First-principles data

[ωB97X-D3(BJ)] transition state of the gas-phase ligand exchange MoO2(acac)2 + AlCl3 → MoO2(acac)Cl + Al(acac)Cl2, singlet path; acac: acetylacetonate: length of the breaking Mo–O bond = 2.66 Å, breaking-bond Mo-O MBO = 0.11, length of the breaking Al–Cl bond = 3.05 Å, breaking-bond Al-Cl MBO = 0.11, forming Mo–Cl bond length = 2.34 Å, Mayer bond order (MBO) of the Mo–Cl bond being formed = 0.93
[B3LYP-D4/C-PCM] the second intermediate in the aqueous cleavage of the Mo-O bond of MoO2(OH)-OMoO2OH (a cluster model of MoO3) by HF2⁻, 4 further explicit waters, etchant at 1 mol/L, a path on which the metal first binds the new group; at this point: with the bond whole and a new group other than water on the metal: Mo–O(leaving group) distance = 1.939 Å
[ωB97X-D3(BJ)] gas-phase reaction MoH2Cp2 + C6H5OH → MoH2(OC6H5)Cp + CpH, second reactant: a molecular model of a phenolic hydroxyl; surface modeled: an oxidised carbon mask, or a resist: d(Mo–O) of the new bond in the first product = 1.85 Å, BO_Mayer(Mo–O) of the new bond in product 1 = 0.86, partial atomic charge (Hirshfeld) on Mo in product 1 = 0.47 e, H-C distance (new bond, second product) = 1.11 Å, Mayer's bond order for the new hydrogen-carbon bond in the second-listed product = 0.92
[B3LYP-D4/C-PCM] TS2 for Mo–O cleavage in MoO₂(OH)-OMoO₂OH (MoO₃ cluster model) by F⁻ in water, 3 further explicit waters, etchant at 1 mol/L, a path on which the metal first binds the new group; at this point: Mo-O breaks and H transfer: Mo–O(leaving group) distance = 2.878 Å, imag. freq. (abs. value) = 620 cm⁻¹